{"compound": "(FexNi1−x)2MnAl (x = 0.75)", "space_group": "I4/mmm", "system": "disordered solid solution", "method": "r2SCAN", "avg. NN spacing (Ni–Al) [angstrom]": 2.51}
{"compound": "Sr1.875Ca1.125SiO", "space_group": "Pnma", "system": "disordered solid solution", "method": "r2SCAN+rVV10", "avg. NN spacing (Sr–O) [angstrom]": 2.52, "avg. NN spacing (Ca–O) [angstrom]": 2.39}
{"compound": "Hf0.625Cr0.375O2", "space_group": "P21/c", "system": "random alloy", "method": "r2SCAN", "avg. NN spacing (Hf–O) [angstrom]": 2.12, "avg. NN spacing (Cr–O) [angstrom]": 2.02}
{"compound": "Al0.25Mn0.75B2", "space_group": "P6/mmm", "system": "random alloy", "method": "r2SCAN", "avg. NN spacing (Al–B) [angstrom]": 2.33, "avg. NN spacing (Mn–B) [angstrom]": 2.33}
{"compound": "Sr4Hf1.857Ti1.143O10", "space_group": "I4/mmm", "system": "random alloy", "method": "r2SCAN", "avg. NN spacing (Hf–O) [angstrom]": 2.07, "avg. NN spacing (Ti–O) [angstrom]": 1.98}
{"compound": "AlxRu1−xAs (x = 0.733)", "space_group": "F-43m", "system": "disordered solid solution", "method": "r2SCAN", "avg. NN spacing (Al–As) [angstrom]": 2.46, "avg. NN spacing (Ru–As) [angstrom]": 2.38}
{"compound": "BxGa1−xP (x = 0.969)", "space_group": "F-43m", "system": "disordered solid solution", "method": "r2SCAN", "avg. NN spacing (B–P) [angstrom]": 1.97, "avg. NN spacing (Ga–P) [angstrom]": 2.21}
{"compound": "Ti0.75Hf0.25CuSn", "space_group": "P63mc", "system": "random alloy", "method": "r2SCAN", "avg. NN spacing (Hf–Sn) [angstrom]": 3.00}
{"compound": "Ti0.975Ce0.025O2", "space_group": "Pbca", "system": "random alloy", "method": "r2SCAN", "avg. NN spacing (Ti–O) [angstrom]": 1.96, "avg. NN spacing (Ce–O) [angstrom]": 2.20}
{"compound": "CdxZn1−xGeP2 (x = 0.5)", "space_group": "I-42d", "system": "disordered solid solution", "method": "r2SCAN", "avg. NN spacing (Cd–P) [angstrom]": 2.53, "avg. NN spacing (Zn–P) [angstrom]": 2.39}
{"compound": "LuBiRu2O7", "space_group": "Fd-3m", "system": "random alloy", "method": "r2SCAN", "avg. NN spacing (Lu–O) [angstrom]": 2.36, "avg. NN spacing (Bi–O) [angstrom]": 2.46}
{"compound": "(YxIn1−x)2O3 (x = 0.625)", "space_group": "Ia-3", "system": "disordered solid solution", "method": "r2SCAN", "avg. NN spacing (Y–O) [angstrom]": 2.27, "avg. NN spacing (In–O) [angstrom]": 2.22}